diamond cubic Si (Fd$\bar{3}$m), point defect Os$_{i}$, charge +1, spin 1/2, about D2d symmetry, nucleus: Si with 4 Si at 2.35 to 2.36 Å, 4.5 Å from the atom with the most spin, mean of 8 alike by HSE06 (remark: sensitive to the k-mesh; the isotropic part lacks core polarization) => smallest-magnitude principal value of the ²⁹Si hyperfine tensor -4.20 MHz, ²⁹Si hyperfine parameter A$_2$ (principal values ordered by magnitude) -4.54 MHz, ²⁹Si HF tensor principal value A$_{ii}$ (largest in magnitude) -5.46 MHz